[r2SCAN+rVV10] lone Au adatom at an A-type step edge on the Au(111) surface: nearest-neighbor Au distance at the step foot = 2.71 angstrom, AIM atomic charge at the step's foot = -0.05 e, absolute value of the Hirshfeld magnetic moment at the step's foot = 0.00 Bohr magnetons